DFT results

When the elementary step Ru(acac)2(CO)2* → Ru(acac)2(CO)* + CO* on Ru(0001) with 5.0 O nm⁻² preadsorbed (1.59 nm² cell, acac: acetylacetonate) is calculated with rev-vdW-DF2 (remark: this method missed its lab check on clean surfaces' barriers; any barrier to entering the layer is left out), the energy of the transition state relative to the gas-phase reactant is -2.28 eV.
When the reaction Rh(cod)(Cp)* → Rh(cyclo[CCHCHCHCH])(cod)* + H* on Rh(111) precovered with 7.6 O per nm² (1.57 nm² cell, cod: 1,5-cyclooctadiene) is calculated with rev-vdW-DF2 (remark: this method missed its lab check on clean surfaces' barriers; the layer has a lower arrangement that the search missed; the layer rearranges into a higher form than its reference, and a lower one may exist; the search may have missed a lower arrangement of the layer; any barrier to entering the layer is left out), the energy of the transition state relative to the gas-phase reactant is -0.80 eV.